Computed values

formula & symmetry & method & density of states at the Fermi energy [per eV per atom] \\
\hline
Nb2ZnAl3 & P63/mmc & DFT (r2SCAN) & 0.29 \\
Au2SnTe3 & Imm2 & r2SCAN+rVV10 & 0.18 \\
Ba2MgAg3 & Fmmm & DFT (r2SCAN) & 0.69 \\
V$_{3}$Ir$_{2}$Pt & Imma, no. 74 & DFT (r2SCAN) & 0.74 \\
Sr$_{3}$InAlSn$_{2}$ & Imm2, no. 44 & DFT (r2SCAN) & 0.28 \\
AuBi2 & Pa-3 & r2SCAN+rVV10 & 0.47 \\
Y$_{2}$Cu$_{2}$Al & Immm, no. 71 & DFT (r2SCAN) & 0.69 \\
Sc$_{4}$HfAl$_{5}$ & P4/mmm, no. 123 & DFT (r2SCAN) & 0.59 \\